Calculated properties

r2SCAN meta-GGA predicts that Sn3O4 (P21/c) has a bulk elastic modulus of 33 GPa. DD-RSH-CAM with spin-orbit coupling gives sillenite-type TiBi12O20 a theoretical DD-RSH-CAM minimum direct gap minus fundamental gap of 0.36 eV. r²SCAN+rVV10 predicts that the NO2PtF6(1 1 1) surface (Cmmm) has an E_vac − EF of 7.98 eV. r2SCAN meta-GGA gives ZrYN2 (R-3m) a volume of 13.2 Å³/atom. r²SCAN+U gives CuNaO (I4/mmm) a BTE-calculated LTC along the a axis at 300 K using r2SCAN+U of 5.31 W/m·K, a b-axis lattice thermal conductivity κl at T = 300 K from Boltzmann transport theory at the r²SCAN+U level of 5.31 W/m·K, a κL along c at 300 K (r2SCAN+U, phonon BTE) of 5.39 W/m·K, a maximum directional κL at 300 K from the r2SCAN+U phonon Boltzmann transport equation of 5.39 W/m·K, a MFP above which phonons contribute half of κL at 300 K from the Boltzmann transport equation with r²SCAN+U of 27.4 nm and a r2SCAN+U BTE mean phonon thermal conductivity at 300 K neglecting phonon-isotope scattering of 5.38 W/m·K. DFT-LDA predicts that the (0001) surface of Nb4H3Se2S6 (P63/mmc) has an E_vac − EF of 6.17 eV. r2SCAN meta-GGA gives NbZr2Ge2 (P4/mbm) a phonon-limited resistivity at 300 K along the most conductive direction (r2SCAN, with any spin-orbit correction) of 17.62 micro-ohm cm. r2SCAN meta-GGA gives Pb3Hg3Ho2 (Pmmm) a density of 12.65 g/cm^3, a decomposition energy ΔEd (compound minus competing phases) of 4 meV/atom and a DOS at EF of 0.46 per eV per atom. r2SCAN meta-GGA predicts that the double perovskite WCdSr2O6(1 0 0) surface (P2_1/c) (remark: perhaps lowered by a distortion) has an E_surf of 1.13 J m⁻². Boltzmann equation in r²SCAN+U gives MoLaO3 (Pnma) (temperature: 300, grain: 50) (remark: without scattering by spins) an average lattice thermal conductivity at 300 K from the Boltzmann transport equation with r2SCAN+U of 5.23 W/m·K, a r2SCAN+U BTE phonon thermal conductivity κph in the direction of poorest heat conduction at 300 K of 4.99 W/m·K, a r2SCAN+U Boltzmann-transport phonon thermal conductivity anisotropy factor (highest/lowest direction) at T = 300 K of 1.09 and a κl,avg at T = 300 K and grain size d = 50 nm from r²SCAN+U of 3.0 W/m·K. r2SCAN meta-GGA predicts that the CoCaSrN2(2 0 -1) surface (C2/m) has an E_vac − EF of 2.39 eV. r²SCAN+rVV10 predicts that InGeS3 (P-31m) has a volume of 22.5 Å³/atom.